First-principles data

Ba₂SnTe₃ in No. 164; DFT (PBEsol); ΔHf -1.25 eV atom⁻¹
AgCuGa₂ in No. 119; DFT (r2SCAN); ΔHf 0.08 eV atom⁻¹
W₂Nb₂Si₇Ge in No. 107; r2SCAN+SOC; ΔHf -0.32 eV atom⁻¹
CoPd₂Ni₃As₃ in No. 38; PET-OMat-S (machine-learned potential); ΔHf -0.26 eV atom⁻¹
lithium hexafluorotitanate (Li₂TiF₆) in No. 162; WC; ΔHf -3.24 eV atom⁻¹
cesium tetrahydridoborate (CsBH₄) in No. 216; r2SCAN+D3(BJ); ΔHf -0.47 eV atom⁻¹ [experiment: CsBH4 (Fm-3m): formation enthalpy = -264 kJ/mol, or -0.456 eV/atom (298 K)]
Sc₂TiO in No. 194; DFT (PBEsol); ΔHf -1.49 eV atom⁻¹
TiSn₂S₃Se₃ in No. 156; HSE06+D3(BJ) (remark: doubtful: it includes the strain energy of another functional's geometry); ΔHf -0.77 eV atom⁻¹
TaNi₂Si₂ in No. 139; RPA@r2SCAN; ΔHf -0.42 eV atom⁻¹
B₅N₂As₂Sb in No. 160; DFT (PBEsol); ΔHf 0.36 eV atom⁻¹
CaTiCu2 in P4/mmm; hybrid DFT (HSE06) (remark: doubtful: it includes the strain energy of another functional's geometry); ΔHf 0.04 eV atom⁻¹
MgCdZnTe₂Se in No. 5; PET-MAD-S 1.6 (machine-learned potential); ΔHf -0.82 eV atom⁻¹
MgZrCu₄ in No. 216; PET-OMat-S (machine-learned potential); ΔHf -0.15 eV atom⁻¹
In₃GaAlP₅ in No. 44; DFT (PBEsol); ΔHf -0.31 eV atom⁻¹
barium yttrium oxide (BaY₂O₄) in No. 227; LAK; ΔHf -3.62 eV atom⁻¹
hexagonal lithium zinc antimonide in No. 186; DFT (r2SCAN); ΔHf -0.46 eV atom⁻¹
In₂SnS in No. 122; DFT-LDA; ΔHf -0.24 eV atom⁻¹
CuAl₂PS₂ in No. 119; DFT (r2SCAN); ΔHf -0.89 eV atom⁻¹
Mg3AlB8 in P6/mmm; PET-OMAD-S (machine-learned potential); ΔHf -0.14 eV atom⁻¹
ZrTiSe3S3 in Pm; r2SCAN+D3(BJ)-ATM; ΔHf -1.22 eV atom⁻¹
Ca₂ICl₃ in No. 8; rVV10; ΔHf -2.45 eV atom⁻¹
Cd₂Hg₂SeS₂Te in No. 6; DFT (PBEsol); ΔHf -0.36 eV atom⁻¹
K₂ScO₆Cl in No. 225; SCAN+rVV10; ΔHf -1.25 eV atom⁻¹
Cd₂Mg₃ZnS₆ in No. 8; DFT (PBEsol); ΔHf -1.06 eV atom⁻¹